Calculated properties

| Compound | System | Method | Remark | Result |
|---|---|---|---|---|
| polar Pca2₁ phase of ZrO2 with 18.8 cat.% Bi and compensating vacancies on 4.69% of O sites | zero stress, single Zr26Bi6O61 SQS, single domain, axis 1 ∥ long axis, axis 3 ∥ P (fluorite reference) | r2SCAN+rVV10 | not checked against measurements; a more distorted form of the stress-free polar phase is lower | elastic stiffness constant C44 71 GPa; elastic stiffness constant C55 33 GPa; elastic stiffness constant C66 84 GPa |
| gaseous CCl | name: chloromethylidyne radical | binary-encounter-Bethe (BEB) theory on Hartree-Fock orbitals with an ωB97M-V threshold | not checked against measurements | total ionization cross section at an incident electron energy of 10 eV 0.0778 Å²; total ionization cross section at an incident electron energy of 12 eV 0.240 Å²; total ionization cross section at an incident electron energy of 15 eV 0.624 Å²; total ionization cross section at an incident electron energy of 20 eV 1.74 Å²; total ionization cross section at an incident electron energy of 30 eV 3.33 Å²; total ionization cross section at an incident electron energy of 50 eV 4.62 Å² |
| reaction RuCl4* + H* → RuCl3* + HCl* on Al-terminated RuAl(100) | - | harmonic transition-state theory on RPBE//rev-vdW-DF2 | a bond is so stretched that an adsorbate may be little more than its pieces; only an estimate, as no saddle converged | log10 of the reverse rate constant in s⁻¹ at 300 °C, per site at unit coverages 2.0 |
| the gas-phase dissociative electron attachment e⁻ + SiMe3(dmp) → SiMe2(dmp)⁻ + CH3 | dmp: 3-dimethylaminopropyl | ωB97M-V//ωB97X-D3(BJ) | not checked against measurements | Eth (thermochemical, 0 K) 3.01 eV |